RbLi2CrO4 (I-42m, no. 121), antiferromagnetic order between adjacent (101) planes by v2-sregTM → net magnetic moment 0.0 μB/atom
rutile MoO2 (P42/mnm) by PBEsol → net magnetic moment 0.6 μB/atom
Co4Ni (Immm), +1% biaxial strain in the (100) plane by vdW-DF-cx → net magnetic moment 1.4 μB/atom
NaMnPO5 (P-1), +4.5% shear strain between [001] and [010] by TASK → net magnetic moment 0.0 μB/atom